{"compound": "4H-SiC", "system": "complex of substitutional Mg on the Si site and a vacant C site, 4H polytype, charge -1, spin 1/2, on the hexagonal site of C and the quasi-cubic site of Si, about Cs symmetry, nucleus: C with 4 Si at 1.87 to 1.90 Å, 4.88 Å from the atom with the most spin, mean of 2 alike", "method": "r2SCAN on HSE06 geometries", "remark": "in a test radical the isotropic part was over 25% off the all-electron value", "¹³C isotropic hyperfine parameter a_iso [MHz]": 24.4, "b(¹³C) (where A∥ = a + 2b) [MHz]": 2.78}